Computed values

amorphous InGaZnO4 with a low mass density of 5.53 g cm⁻³, Ga atom (bonded to 4 O; 3.02 Å from the defect) at an O vacancy (charge +2; the missing O was bonded to 2 In and 2 Ga; nearest metals In at 2.3 Å, Ga at 2.5 Å, In at 2.6 Å, Ga at 3.0 Å and Ga at 3.3 Å) | r2SCAN meta-GGA (remark: not checked against measurements; a learned potential made the glass; without the cell's charged background, about 0.2 eV higher per unit of positive charge; with the core hole its sign may differ) | initial-state Ga 1s binding-energy shift (relative to its element's mean in the defect-free film) -0.04 eV | initial-state Ga 1s binding-energy shift (relative to the same atom without the defect) 0.01 eV